{"compound": "α-quartz SiO2", "system": "nitrogen–lithium defect pair (N(O)–Li(i)), M_tot = 1 μ_B at q = -1, M_tot = 0 μ_B at q = -2, metastable state at q = -1", "method": "HISS", "remark": "one charge is never the lowest (negative U); the pair isn't bound at some charges; such values missed their lab check", "vertical optical ionization energy, electron to the conduction band, initial charge state -2 [eV]": 3.62, "E_em for hole capture at q = -2 (vertical, if radiative) [eV]": 5.35}
{"compound": "Co", "space_group": "Fm-3m", "system": "densely packed step exposing a triangular microfacet (step B) on the (111) facet, vicinal model: unreconstructed (331), single-height steps, terrace width = 5.0 Å", "method": "r²SCAN+rVV10 on rescaled PBEsol geometries", "remark": "this method missed its lab check", "energy to form one repeat length of step edge [meV]": 442, "formation energy per unit length of step edge [meV/Å]": 178.2}
{"compound": "monoclinic HfO2", "system": "barium–nitrogen defect pair (Ba(Hf)–N(O)), global-minimum configuration found for each charge state", "method": "DFT-r2SCAN", "remark": "not checked against measurements", "relaxation volume at charge -1, Fermi level at the top of the valence band [Å3]": 19.8, "relaxation volume of the defect with charge -1, electron chemical potential at the CBM [Å3]": 18.9, "dE_f/dε_∥ ((001) biaxial strain, tension positive, charge state -1, E_F = E_VBM) [meV/%]": -333, "strain derivative of the defect formation energy under uniaxial tension along [100], charge state -1, Fermi level at the VBM [meV/%]": -97}
{"compound": "cubic diamond (C)", "system": "substitutional titanium, M_tot = 0 μ_B at q = 0, M_tot = 1 μ_B at q = -1", "method": "DFT-HSE06", "remark": "from an extrapolated curve; such barriers missed their lab check, and real ones can be far lower", "classical electron capture barrier at charge 0 from the configuration coordinate diagram [eV]": 0.27}
{"compound": "antipolar Pbca polymorph of ZrO2 containing 6.25% vanadium in its cation sublattice and 3.12% nitrogen in its anion sublattice", "system": "stress-free, Zr30V2O62N2 SQS supercell, one configuration", "method": "HSE06 on r²SCAN+rVV10 geometries", "remark": "not checked against measurements", "energy difference from the polar Pca2_1 phase, E − E(Pca2_1) [meV per formula unit]": 11.0}
{"compound": "clean Mo(110)", "system": "O atom (bonded to C and Ti) of intact adsorbed Ti(OiPr)4, θ = 0.65 nm⁻²", "method": "r²SCAN on r²SCAN+rVV10 geometries", "remark": "the hole is probably overscreened in this small cell; a charge-transfer final state, so the main line may lie higher", "Bader atomic charge q(O) in the core-hole final state, hole charge counted [e]": -0.72, "Bader electrons gained by the adsorbate upon core-hole creation (overestimates the charge transfer)": 0.74}
{"compound": "amorphous In-Ga oxide (In:Ga = 1:2)", "system": "Ga atom (bonded to 4 O at 1.78 to 1.84 Å), defect-free, quenched sample 7", "method": "HSE06 on r²SCAN geometries", "remark": "such values missed their lab check; a learned potential made the glass", "⁷¹Ga NMR quadrupolar coupling parameter C_Q [MHz]": 10.2}
{"compound": "added B atom in a-TiSi", "system": "relaxed from the largest voids, site-averaged", "method": "RPBE on r²SCAN geometries", "remark": "the same calculation in r2SCAN missed its lab check; a learned potential made the glass; the glass settled further at some sites; single hops understate the barrier to diffusion", "minimum single-hop barrier [eV]": 0.75, "E_sol at the TS of the minimum-barrier hop (vs. bulk B) [eV]": 0.82}
{"compound": "reaction HCOOH* → HCO* + OH* on Rh(111) precovered with 1.9 (MeCp) per nm²", "system": "1.57 nm² surface supercell", "method": "optB88-vdW//rev-vdW-DF2", "remark": "the same calculation in rev-vdW-DF2 missed its lab check on clean surfaces' barriers; the clean surface's cell may differ in width", "ΔE_TS relative to the clean surface (gas-phase reference for both) [eV]": -0.10}
{"compound": "freestanding monolayer h-BN", "system": "one impact of a neutral 5 eV O atom, incident along the normal, aimed at a point 0.1 Å from the highest B atom, on a line that passes 0.10 Å from B at the top and 1.38 Å from N at the top, slab at 0 K", "method": "r²SCAN molecular dynamics", "remark": "the total energy wasn't well conserved; one trajectory, not a mean", "kinetic energy of the retained atoms at the end of the 144 fs run [eV]": 2.13, "increase in potential energy at the end of the 144 fs run [eV]": 1.93, "energy transferred to the surrounding solid, modelled by damping, over the full 144 fs trajectory [eV]": 0.19}
{"compound": "Si3N4/Al0.25Ga0.75N structure with polar interfaces", "system": "N atom (bonded to 2 Al at 1.83 to 1.99 Å and 2 Ga at 1.90 to 1.91 Å; 4.6 Å from the defect's centre; 1.3 Å into the Al0.25Ga0.75N from the interface at the N face (000-1) of Al0.25Ga0.75N) at an N vacancy (charge +1; 5.8 Å into the Al0.25Ga0.75N from the interface at the N face (000-1) of Al0.25Ga0.75N) in a stack", "method": "PBEsol ΔSCF on HSE06 geometries", "remark": "atoms' shifts narrowly missed their lab check; one small model of the interface", "N 1s CLS vs. the mean BE in the defect-free Al0.25Ga0.75N interior [eV]": 0.04, "initial-state contribution to the N 1s core-level shift relative to the mean line position inside defect-free Al0.25Ga0.75N [eV]": -0.18, "contribution of final-state effects to the nitrogen 1s XPS peak shift from the mean position inside the Al0.25Ga0.75N without the defect [eV]": 0.22}
{"compound": "Si(100)-(2×1), with one H on each dimer atom, then modified (H replaced by I: 3.4 per nm²)", "system": "recoil ejection of I from the surface, kick along the outward normal to the I atom, which has 1 I-Si bond to the surface and is outermost, 1.18 nm² cell at 0 K", "method": "DFT-r2SCAN", "remark": "this method missed its lab check on differences between elements' cohesive energies", "ΔE for removal of neutral I to infinity (all atoms frozen) [eV]": 3.07}